Computed values

nickel monosilicide (space group Pnma), Cr replacing Si (Cr_{Si}) / DFT (PBEsol) (remark: not checked against measurements) / formation energy above that of the most favorable Cr site, at the Ni-rich extreme where the formation energy of a native defect falls to zero 0.00 eV / formation energy above that of the most favorable Cr site, at the Si-rich extreme where the formation energy of a native defect falls to zero 3.84 eV / formation energy relative to the most stable Cr site, at the midpoint of the chemical potential range 1.78 eV